HSE12s gives orthorhombic WTiC2 (Pmm2) a density of states within about 0.4 eV of the Fermi energy of 0.487 states/eV per atom. r2SCAN predicts that a neutral nickel-site vacancy in tetragonal Rh2NiGa3 (P4/mmm) (cell size N_atoms = 24) has a density of states within about 0.4 eV of the Fermi energy of 0.395 states/eV per atom. HSEsol predicts that vanadium incorporated on the niobium sublattice (next to 6 Mo, 6 Nb and 2 W) in monoclinic Nb5W2Mo5 (C2/m) (1-in-15 replacement) has a density of states within about 0.4 eV of the Fermi energy of 0.489 states/eV per atom. BLYP gives rhombohedral Pt4CuSe8 (R-3m) a density of states within about 0.4 eV of the Fermi energy of 0.271 states/eV per atom. PBEsol predicts that a neutral As vacancy in Sc4BiAsSe2 (P2/m) (32-atom cell) has a density of states within about 0.4 eV of the Fermi energy of 0.506 states/eV per atom. r2SCAN predicts that Ni substituting for Al (13-fold site) in Ru5Al6 (C2/m) (1 in 18) has a density of states within about 0.4 eV of the Fermi energy of 0.712 states/eV per atom. PBEsol gives Ta6WMo5 (Immm) a density of states within about 0.4 eV of the Fermi energy of 0.724 states/eV per atom. r²SCAN+D3(BJ)+SOC predicts that a neutral nitrogen-site vacancy (site 6 of 8) in monoclinic Ti3Mo4RuN8 (Cm) (cell size N_atoms = 32) has a density of states within about 0.4 eV of the Fermi energy of 0.334 states/eV per atom. HSEsol gives zinc incorporated on the aluminum sublattice in tetragonal Pt3Al (P4/mbm) (25% Zn doping) a density of states within about 0.4 eV of the Fermi energy of 0.441 states/eV per atom. r2SCAN predicts that germanium incorporated on the oxygen sublattice in tetragonal CuO (P42/mmc) (1-in-16 replacement) has a density of states within about 0.4 eV of the Fermi energy of 0.505 states/eV per atom. r2SCAN predicts that palladium incorporated on the platinum sublattice (site 1 of 2) in cubic Ti6Pt7Al16 (Fm-3m) (1-in-7 replacement) has a density of states within about 0.4 eV of the Fermi energy of 0.302 states/eV per atom. PBEsol predicts that a neutral Cu interstitial in TlMnVCl6 (P312) (27-atom cell) has a density of states within about 0.4 eV of the Fermi energy of 0.417 states/eV per atom, a spin polarization near the Fermi level of 99.81 %, a total spin magnetic moment of the cell of 22 Bohr magnetons and a highest spin moment of any atom of 4.381 Bohr magnetons. PBEsol predicts that a neutral tungsten interstitial in trigonal Li2WF6 (P-31m) (cell size N_atoms = 27) (remark: doubtful: the average over energy may be far from the value at the Fermi level itself, and can even change the other way) has a density of states within about 0.4 eV of the Fermi energy of 0.496 states/eV per atom. r2SCAN gives monoclinic Zr3Sc5Pb8 (Cm) a density of states within about 0.4 eV of the Fermi energy of 0.549 states/eV per atom and an alloy formation enthalpy from the Pnma parent compounds ScPb and ZrPb of -3.481 meV atom⁻¹. r2SCAN predicts that Cr substituting for Mo in TiTa2Mo6 (P-31m) (1 in 18) has a density of states within about 0.4 eV of the Fermi energy of 0.678 states/eV per atom. MS-PBEl predicts that a neutral nickel-site vacancy in trigonal CoPtNiSi6 (P3m1) (cell size N_atoms = 36) has a density of states within about 0.4 eV of the Fermi energy of 0.234 states/eV per atom. vdW-DF-cx gives tetragonal LaTiSb2 (P4/nmm) a density of states within about 0.4 eV of the Fermi energy of 0.762 states/eV per atom. PBEsol predicts that manganese incorporated on the tungsten sublattice in monoclinic WMo3 (P2/m) (1-in-8 replacement) has a density of states within about 0.4 eV of the Fermi energy of 0.661 states/eV per atom, a spin polarization near the Fermi level of 7.75 %, a total spin magnetic moment of the cell of 1.933 Bohr magnetons and a highest spin moment of any atom of 2.063 Bohr magnetons. PBEsol gives silicon incorporated on the phosphorus sublattice in NiAs-type AlP (P63/mmc) (1-in-24 replacement) a density of states within about 0.4 eV of the Fermi energy of 0.223 states/eV per atom. PBEsol predicts that hexagonal Hf6FeIn2 (P-62m) has a density of states within about 0.4 eV of the Fermi energy of 1.020 states/eV per atom. r2SCAN predicts that tetragonal CrPt9Ga2 (P4/mmm) has a density of states within about 0.4 eV of the Fermi energy of 0.770 states/eV per atom, a spin polarization near the Fermi level of 30.69 % and a highest spin moment of any atom of 3.152 Bohr magnetons. r2SCAN predicts that gadolinium incorporated on the lanthanum sublattice in rhombohedral perovskite LaCuO3 (1-in-8 replacement) has a density of states within about 0.4 eV of the Fermi energy of 0.215 states/eV per atom, a spin polarization near the Fermi level of -5.55 %, a total spin magnetic moment of the cell of 6.774 Bohr magnetons and a highest spin moment of any atom of 6.948 Bohr magnetons. r²SCAN+SOC predicts that tetragonal Sr2MnO3F (P4/nmm) (remark: not the ground state) has a density of states within about 0.4 eV of the Fermi energy of 0.139 states/eV per atom, a highest spin moment of any atom of 3.611 Bohr magnetons and a largest magnitude of the atomic orbital moment μ_L of 0.022 Bohr magnetons. PBEsol predicts that tetragonal SrCu4Sn2 (I4/mcm) has a density of states within about 0.4 eV of the Fermi energy of 0.289 states/eV per atom.